Simulation summary

compound & space group & system & method & result \\
\hline
CoSi$_{2}$–Si junction (type B, Al fraction 1/3 in atomic layer 1, doping density N = 1.5 × 10²⁰ cm⁻³) & - & - & PBE & electron barrier 0.481 eV; work of separation 2.76 J/m²; Fermi level's depth in the slab's own bands 0.00 eV; log10 of the n-type contact resistivity -8.30 Ω cm²; log10 of the p-type contact resistivity -8.80 Ω cm² \\
PbRh$_{3}$B$_{2}$ & R$\bar{3}$m & - & r2SCAN+rVV10 & volume 13.6 Å³ per atom \\
Cs$_{3}$C$_{8}$ & P$\bar{6}$m2 & (0001) surface, alternate slab termination & r2SCAN+rVV10 & work function 1.94 eV \\
Y2O2(CN2) & P-3m1 & - & r2SCAN, with faces that a learned potential relaxed and DFT didn't & formation energy of a 5 nm particle, from slabs that a learned potential relaxed and DFT didn't -2.286 eV per atom \\